Calculated properties

According to CCSD(T)//ωB97X-D3(BJ), dissociative electron attachment to gas-phase Bi(NH₂) giving NH₂⁻ and Bi (remark: not checked against measurements) has a minimum energy thermochemically required for the reaction at 0 K of 1.20 eV. According to B3LYP-D4/C-PCM, the second transition state in the aqueous cleavage of the Si-B bond of SiH2(OH)-BH3⁻ (a cluster model of boron-doped silicon) by F⁻ (3 further explicit waters, etchant at 1 mol/L, direct path with no adduct; at this point: Si-F forms and Si-B breaks) (remark: continuum solvation is poor at so high a charge) has a Si(central)–B(leaving) bond length of 2.526 Å, an imaginary-mode frequency νi (magnitude) of 68 1/cm, an internuclear distance of the nascent Si–F bond of 2.905 Å and a bond angle between the attacking and departing groups of 146 degrees. According to HSE06 (partly with r²SCAN force constants) + T-matrix and Boltzmann transport, Ta on Si's site in zinc-blende GeSi (F-43m) (ordered model, charge +1, Ta relaxed off the site, like an interstitial beside a vacancy, no free-carrier scattering, 1e20 defects/cm³) (remark: the same calculation in r2SCAN missed its lab check on dopants that give free carriers; from a small supercell, whose images affect the defect strongly; the real, disordered material conducts heat much less well) has a suppression of the phonon thermal conductivity at 300 K of 78 % and an additional thermal resistivity at 300 K of 26 m K/kW. According to HSE06 on r²SCAN geometries, an O atom (bonded to 4 In at 2.10 to 2.25 Å) in amorphous indium zinc oxide with an atomic In:Zn ratio of 2:1 (defect-free, quenched sample 1) (remark: such values missed their lab check; a learned potential made the glass) has an oxygen-17 quadrupolar coupling C_Q of 2.46 MHz. According to r²SCAN+rVV10, a surface Ir atom (bonded to H and 9 Ir; level with the adsorbate-free surface's top heavy atom; one of 6 alike) beside reacted RuCp2 (split into C10H8Ru (on Ir) and 2 × H (on Ir)) on bare Ir(111) (coverage 0.98 per nm²) (remark: other products may be lower) has an Ir-H bond distance of 1.89 Å, a minimum Ir–Ir bond length of 2.64 Å and a longest Ir–Ir bond of 2.77 Å. According to rev-vdW-DF2, Ru_3 cluster on β-Si₃N₄(10-10) with 4.5 NH₂ and 4.5 NH groups per nm² (unreacted with the surface) (remark: the same calculation in r2SCAN+rVV10 missed its lab check; may include a change of the surface itself; rests on an intact structure that is metastable against reacting with the surface) has an energy of the heaped or upright form less the flat-lying form of 0.04 eV. According to PBE0-D3(BJ) on r²SCAN+rVV10 geometries, the reaction Si-O + HCl → Si-Cl + H-O of one molecule with one Si-O bond in organosilicate glass (SiCOH) with 25% of its bridges as Si-CH₂-Si (Si₃₂C₁₆O₄₈H₃₂ model) (at one 1.63 Å bond picked for a low product, with the attacked Si bonded to 3 O and 1 C, and the leaving O to 2 Si at an angle of 148° to the bond) (remark: barely checked against measurements; the glass is a bond-switching model; probably about 0.2 eV too low, to judge by coupled cluster on molecules) has a saddle-point energy (isolated molecule + pristine glass taken as zero) of 1.45 eV and an Ea (from the molecule's lowest state next to the bond) of 1.59 eV. At the HSE06 ΔSCF level, an O atom (bonded to 3 Hf at 1.97 to 2.22 Å; 1.9 Å into the orthorhombic HfO2 from the interface) in a stack of orthorhombic HfO2(100) on amorphous Al2O3 (remark: atoms' shifts narrowly missed their lab check; one small model of the interface) shows an O 1s core-level shift relative to the mean binding energy inside orthorhombic HfO₂ of -0.11 eV. According to PBE0-D3(BJ), the gas-phase reaction ZnMe(iBu) → ZnHMe + Me2C=CH2 (remark: not checked against measurements) has a reaction enthalpy at 298 K of 95.6 kJ/mol and an entropy change of the reaction at 298 K and 1 bar of 142 J/(mol K). At the r²SCAN level, an O dopant on a C site complexed with a C antisite on the Si site in 4H-silicon carbide (P6₃mc, No. 186) (4H polytype, charge 0, Cs symmetry, atom: the defect's C, with 3 C as neighbours) shows a largest wavenumber from the one-atom partial Hessian (rest of the lattice frozen) of 758 1/cm, an Einstein wavenumber along the intermediate principal axis (all other atoms fixed) of 750 1/cm and a ν̃_E (softest axis, all other atoms fixed) of 403 1/cm. At the r²SCAN+rVV10 level, SrHfO₃ (perovskite, 8 f.u. cell, 1 Y in place of Hf, 1 F in place of O) (lowest arrangement found, stress-free, space group P1) (remark: not checked against measurements) shows a maximum oxygen offset with respect to its site in the ideal structure of 0.63 Å and a maximum fluorine offset with respect to its site in the ideal structure of 0.60 Å. At the rev-vdW-DF2//r²SCAN+rVV10 level, the reaction MoO2Cl2 → MoO2Cl* + Cl* (dissociative adsorption) on bare MgO(100) (1.41 nm² cell) (remark: not checked against measurements) shows a pre-reaction adsorption energy, negative when bound of -1.48 eV.